Calculated properties

Q: What does optB88-vdW//PBE0-D3(BJ) give for the gas-phase reaction AlCl → Al + Cl (remark: not checked against measurements)?
A: The ΔH_298K of reaction is 497.6 kJ/mol.

Task: estimate the RPBE//PBE0-D3(BJ) result for the gas-phase reaction Ru(cod)(CO)3 → Ru(cod)(CO)2 + CO (cod: 1,5-cyclooctadiene) (remark: the same calculation in ωB97M-V missed its lab check).
Answer: ΔH_298K of reaction 109.3 kJ/mol